Simulation summary

At the rev-vdW-DF2 with HSE06 band edges level, a gallium-for-bismuth substitution (Ga_{Bi}) in BiSbTe3 in P2/m, #10 (ordered alloy, chemical potentials referenced to the elemental phases) (remark: an unsure finite-size correction; not checked against measurements) shows a formation energy with Fermi level in mid gap of 0.32 eV and a most stable charge with Fermi level in mid gap of 0.00 e. At the r2SCAN+rVV10 level, the band of the bend of NH bonded to two Si (the lower in wavenumber of 2 such; one mode per cell) at the reacting site after the step N-H* + SiMe3(NMe2) → N-SiMe3* + HNMe2 on Si(100)-2×1 saturated with one NH2 and one H per dimer (NH2 groups aligned on one side of the row) (computational cell 1.2 nm² in area) (remark: the product may have lower forms) shows a harmonic wavenumber of 543 cm-1 and a harmonic wavenumber with D in place of H of 413 cm-1. According to r2SCAN + T-matrix and Boltzmann transport, a gadolinium-for-indium substitution (Gd_{In}) in InAs (zero net charge) (remark: this method missed its lab check; the host's gap nearly or wholly closes in this functional) has a lattice thermal conductivity at 300 K (1e17 defects/cm³) of 24.1 W/(m K), a lattice thermal conductivity at 300 K (1e18 defects/cm³) of 23.6 W/(m K), a lattice thermal conductivity at 300 K (1e19 defects/cm³) of 20.1 W/(m K), a lattice thermal conductivity at 300 K (1e20 defects/cm³) of 12.5 W/(m K) and a lattice thermal conductivity at 300 K (1e21 defects/cm³) of 6.16 W/(m K). At the r2SCAN molecular dynamics level, the recoil ejection of AlF from the surface of reconstructed F-terminated a-Al2O3 surface (outward-normal kick to the whole AlF group incl. shared ligands, 3 Al-O and 1 F-Al bonds to the surface, Al 2.74 Å below the highest atom, 1.11 nm² cell, 0 K, one trajectory, 20.1 eV recoil, departing fragment = kicked atoms plus ligands that stayed on them, minus any that broke away) (remark: a learned potential made the glass) shows a force pulling the departing fragment back (at 57.46 fs) of 2.15 eV/Å, a force pulling the departing fragment back (at 72.03 fs) of 4.56 eV/Å, a force pulling the departing fragment back (at 97.56 fs) of 0.86 eV/Å and a force pulling the departing fragment back (at 132.38 fs) of 2.52 eV/Å. According to hybrid DFT (HSE06), a palladium-for-hafnium substitution (Pd_{Hf}) in baddeleyite-type HfO2 (charge -3, spin 1/2, about C1 symmetry, nucleus: O with 2 Hf at 1.95 to 2.02 Å and 1 Pd at 2.15 Å, 2.15 Å from the atom with the most spin) has a principal ¹⁷O hyperfine value (smallest in size) of -48.8 MHz, a principal ¹⁷O hyperfine value (middle in size) of -49.1 MHz, a principal ¹⁷O hyperfine value (largest in size) of -72.5 MHz and a core-polarization part of the isotropic ¹⁷O hyperfine coupling of 5.51 MHz. According to rev-vdW-DF2, the band of the antisymmetric Ga-O stretch of OH bonded to two Ga (mixed with the Ga-O stretch of OH bonded to Ga; 8 modes per cell) on hydroxylated β-Ga2O3(010) (5.8 terminal OH/nm², 5.8 bridging OH/nm²) (computational cell 1.4 nm² in area) has a mean length of the stretching bonds of 1.901 Å. At the r2SCAN+rVV10 on rescaled r2SCAN geometries level, Cl trapped at a vacancy of Ti in Ti2AlN in P63/mmc (Cl next to 3 Ti, one Al atom moved from its own site to a site of Ti, including the vacancy's formation, Cl taken from HCl with release of H2, removed Ti referred to the pure element) (remark: not checked against measurements) shows a solution energy (without zero-point energy) of 3.88 eV and a solution energy (with zero-point energy from r2SCAN) of 3.88 eV. At the r2SCAN+rVV10 level, one triplet O2 molecule in amorphous Hf2Si2O5N2 (at one cell's bottleneck, in a ring of 2 Hf, 4 Si, 2 N and 4 O atoms, centred 1.84 Å from the nearest atom of the undisturbed glass, closest contact O to O 2.32 Å, at the transition state) (remark: a learned potential made the glass; the search can miss sites where the gas takes an electron or reacts; for the intact gas, which may also react with the glass) shows a harmonic wavenumber of the guest with the glass held still (highest mode) of 1490 cm-1, a harmonic wavenumber of the guest with the glass held still (2nd highest mode) of 370 cm-1, a harmonic wavenumber of the guest with the glass held still (3rd highest mode) of 340 cm-1, a harmonic wavenumber of the guest with the glass held still (4th highest mode) of 230 cm-1 and a harmonic wavenumber of the guest with the glass held still (5th highest mode) of 220 cm-1. At the hybrid DFT (HSE06) level, a manganese-for-zirconium substitution (Mn_{Zr}) in ZrHfO4 in Cmmm, #65 (remark: less sure for a partly filled d or f shell; the host's gap may be too narrow; this method missed its lab check) shows a transition level above valence band (0/-1) of 1.88 eV, a transition level below conduction band (0/-1) of 3.48 eV, a transition level above valence band (-1/-2) of 2.70 eV and a transition level below conduction band (-1/-2) of 2.66 eV. At the HSE06 on r2SCAN+rVV10 geometries level, zinc-blende-type Zn0.67Mg0.33O alloyed with Sc, with cation-site fractions of 8.33% Sc and 4.17% compensating vacancies (unstressed, disorder represented by a single Zn26Mg16Sc4O48 quasirandom cell) (remark: this method missed its lab check) shows a calculated band gap (counting any defect levels) of 3.1 eV. At the r2SCAN with HSE06 band edges + a hydrogenic model with r2SCAN's band mass level, silver at an interstitial site (Ag_{i}) in ZnSe (at the chemical-potential limit giving the lowest formation energy, Δμ(Ag) = 0 eV (elemental reference)) (remark: a lower state may be missing; not checked against measurements) shows a formation energy with Fermi level at valence band top (charge 0) of 2.78 eV. At the G0W0@ωB97X-D3(BJ)//ωB97X-D3(BJ) level, gaseous WF5(SMe) (name: pentafluoro(methanethiolato)tungsten) (remark: not checked against measurements) shows a binding energy of occupied level 19 (counted from the highest, with levels of like energy grouped) of 25.2 eV, a binding energy of occupied level 20 (counted from the highest, with levels of like energy grouped) of 36.4 eV and a binding energy of occupied level 21 (counted from the highest, with levels of like energy grouped) of 37.4 eV. According to DD-r2SCAN, a titanium-site vacancy (V_{Ti}) in anatase TiO2 in I4_1/amd, #141 (M_tot = 1 μ_B at q = -3, M_tot = 0 μ_B at q = -4) (remark: one charge is never the lowest (negative U); the host also self-traps holes; such values missed their lab check) has a vertical photoionization energy (hole release from charge -3) of 3.02 eV. According to harmonic transition-state theory on optB88-vdW//rev-vdW-DF2, the conversion of adsorbed N2H4 to adsorbed NH2NH plus adsorbed hydrogen on Ru(0001) covered beforehand by 1.3 COD per nm² (1.59 nm² cell, cod: 1,5-cyclooctadiene) (remark: the same calculation in rev-vdW-DF2 missed its lab check on clean surfaces' barriers) has a log10 of the forward rate constant in s⁻¹ (200 °C) of 6.7, a log10 of the forward rate constant in s⁻¹ (300 °C) of 7.9, a log10 of the forward rate constant in s⁻¹ (400 °C) of 8.7 and a log10 of the backward rate constant in s⁻¹ (300 °C, per site at unit coverages) of -0.1. According to PBEsol ΔSCF on r2SCAN+rVV10 geometries, an N atom (in C2H6N; bonded to 2 C, and to Ga of the surface) of the adsorbed product of the step Hf(NMe2)3* → Hf(NMe2)2* + NMe2* (earlier: Hf(NMe2)4 dissociates at its bond to NMe2) on pristine surface of amorphous InGaZnO4 (adsorption density 0.86 nm⁻²) (remark: its lab check passed, but had no case like this; one small patch, and a learned potential made the glass; the product may have lower forms) has a core-level N 1s binding energy (from the vacuum level of the adsorbate-free surface, calibrated to one measured line) of 403.62 eV. According to rev-vdW-DF2, adsorbed cyclo-CH2CH2CH2CH2CH2CH2 on the (100) surface of rhodium (remark: this method missed its lab check) has an adsorption energy (negative if bound) of -0.73 eV and a formation energy (against CH4(g) and H2(g)) of 3.08 eV. At the ωB97M-V/SMD//B3LYP-D4 level, the aqueous cleavage of the Si-Si bond of Si(SiH3)2F-SiH3 (a cluster model of silicon) by water (helped by H3PO4) (3 further explicit waters, etchant at 1 mol/L, associative path) (remark: this method missed its lab check) shows a Gibbs energy of the product complex relative to the separated reactants (25 °C) of -64.1 kJ/mol. According to RPBE//r2SCAN+rVV10, the removal of one surface atom as H2O(g) on clean (111) surface of Cu2O following HCl adsorption to a coverage of 4.8 molecules/nm² (periodic surface cell, 1.24 nm² in area) (remark: not checked against measurements; a rebuilt layer, which a real surface needn't reach; an upper bound) has a removal energy (at the easiest site found, with any ligands taken from the surface) of 0.42 eV. According to ωB97X-D3(BJ), the oxidative addition NiCl2(g) + GeH4(g) → NiH(GeH3)Cl2(g) (remark: spin-contaminated; a species has a lower, rearranged form) has a Ge-H distance (broken bond, in the product) of 4.01 Å, a Ge-H Mayer bond order (broken bond, in the product) of 0.06, a Ni-Ge distance (new bond in the product) of 2.48 Å, a Ni-Ge Mayer bond order (new bond in the product) of 0.50, a Ni-H distance (new bond in the product) of 1.54 Å and a Ni-H Mayer bond order (new bond in the product) of 0.59. According to PBE0-D3(BJ) on r2SCAN+rVV10 geometries, the reaction Si-O + NH3 → Si-NH2 + H-O of one molecule with one Si-O bond in amorphous HfSiO4 (at the bond with the lowest transition state found) (remark: barely checked against measurements; a learned potential made the glass; probably about 0.2 eV too low, to judge by coupled cluster on molecules; the search is unsure in glasses with a metal; the attacked bond doesn't fully break; includes the molecule's move from another atom, where it may react more easily) has an activation barrier (from the molecule's lowest state beside the bond) of 1.68 eV. At the PBEsol ΔSCF on r2SCAN+rVV10 geometries level, a surface Si atom (bonded to 3 N, and to Cl of the adsorbate; 0.3 Å below the adsorbate-free surface's top heavy atom; one of 2 alike) beside intact adsorbed SiHCl3 on bare β-Si3N4(0001) (coverage 0.67 per nm²) (remark: its lab check passed, but had no case like this; the surface is metastable, as it has a lower form; at best metastable, as a reacted form is lower) shows a core-level Si 2p3/2 binding energy (from the vacuum level of the adsorbate-free surface, calibrated to one measured line) of 106.97 eV and a core-level Si 2p3/2 binding-energy shift (relative to the substrate's own line) of 0.24 eV. At the binary-encounter-Bethe (BEB) theory on G0W0 levels//ωB97X-D3(BJ) level, gaseous ZnMeI (name: iodo(methyl)zinc) (remark: not checked against measurements) shows an electron energy at the peak of the ionization cross section of 65 eV. At the HISS level, interstitial oxygen near the 4H-SiC(1-100)/SiO2 interface (depth 0.0 Å in 4H-SiC (interface 2), coordination 1C+1Si for q = +1, 2Si for q = -2) (remark: one site in one model; the defect moves or rebonds away from this site; the same calculation in HSE06 missed its lab check) shows a transition level above valence band of 4H-SiC (0/-2) of 3.13 eV. At the r2SCAN with HSE06 band edges level, In on Si's site in ZrSiO4 in I41/amd (remark: the carriers may be the host's own; a charge may not be stable; the host's gap may be too narrow; this method missed its lab check) shows a transition level above valence band (-1/-3) of 5.79 eV and a transition level below conduction band (-1/-3) of 0.65 eV.